{"compound": "C6H11N9O10", "space_group": "P21", "method": "r2SCAN+rVV10", "d_NN(H–O) [Å]": 1.02, "d_NN(C–H) [Å]": 1.08, "d_NN(O–N) [Å]": 1.21, "d_NN(C–O) [Å]": 1.23, "d_NN(C–N) [Å]": 1.29, "shortest N–N bond length [Å]": 1.35}
{"compound": "silicon(IV) oxide", "space_group": "C2221", "method": "DFT-r2SCAN", "average linear TEC at T = 200 K [10⁻⁶/K]": -3.6, "average linear TEC at room temperature [10⁻⁶/K]": -1.5, "average linear TEC at T = 400 K [10⁻⁶/K]": -0.3, "average linear TEC at T = 500 K [10⁻⁶/K]": 0.5, "average linear TEC at T = 700 K [10⁻⁶/K]": 1.3, "average linear TEC at T = 1000 K [10⁻⁶/K]": 1.8, "lab value": "SiO2 (amorphous): linear thermal expansion coefficient 0.5 10⁻⁶/K (300 K)"}
{"compound": "C8H24Cl4N2Pb", "space_group": "Cmc21", "method": "r2SCAN+rVV10", "remark": "without LO-TO splitting", "highest phonon wavenumber at q = 0 (without LO–TO splitting) [cm-1]": 3420}
{"compound": "Ba6TeSe5", "space_group": "C2/m", "method": "r2SCAN+rVV10", "square root of the a-axis mean-square displacement of Se at 298 K [Å]": 0.111, "rms displacement u_rms of Se along [010] at T = 298 K [Å]": 0.111, "u_rms of Se along c at 298 K [Å]": 0.111}
{"compound": "orthorhombic calcium titanium trioxide", "space_group": "Pnma", "system": "electrons", "method": "HSE06 with spin–orbit coupling", "Seebeck coefficient α for a doping density of 1e+18/cm³ at 900 K [μV/K]": -773, "Seebeck coefficient α for a doping density of 1e+19/cm³ at 900 K [μV/K]": -575, "Seebeck coefficient α for a doping density of 1e+20/cm³ at 900 K [μV/K]": -378, "Seebeck coefficient α for a doping density of 1e+21/cm³ at 900 K [μV/K]": -188}
{"compound": "Ba2ZrSe2S2", "space_group": "I4/mmm", "system": "calculated at 300 K", "method": "r2SCAN+rVV10", "median velocity of phonons carrying heat along the worst-conducting direction [km s⁻¹]": 1.8, "median τ of heat-carrying phonons along the direction of lowest κ [ps]": 14}
{"compound": "Lu2V2O7", "space_group": "P1", "method": "r2SCAN+U and HSE06", "ε_∞": 4.52, "ionic contribution to the dielectric constant": 20.8, "n": 2.13, "birefringence magnitude": 0.480, "normal-incidence reflectance below the band gap": 0.130, "α_e [Å³ per formula unit]": 19.7}
{"compound": "SmPS", "space_group": "Pnma", "method": "DFT-r2SCAN", "Sm-projected mean phonon frequency [cm-1]": 116, "P-projected mean phonon frequency [cm-1]": 268, "S-projected mean phonon frequency [cm-1]": 248}